Q: What does r²SCAN + one-dimensional multiphonon theory with HSE06 coupling give for a F interstitial defect paired with the Ga vacancy in α-GaN (spin state with total moment 1 μB for defect charge -1 and 0 μB for defect charge -2) (remark: the spin is unsure; such values missed their lab check badly, and real capture can be far faster)?
A: The σ_n(T = 300 K) for direct multiphonon capture of an electron at a defect of charge -1 is 2.7e-18 cm².

Task: estimate the optB86b-vdW on r²SCAN geometries result for In diffusion via vacancies in Re (space group P6_3/mmc) (substitutional on the Re site, paired with V_Re) (remark: the same calculation in r2SCAN missed its lab check on differences between solutes).
Answer: activation energy for diffusion including vacancy formation, thermal equilibrium vacancies 4.73 eV and activation energy of diffusion at a fixed vacancy concentration 1.40 eV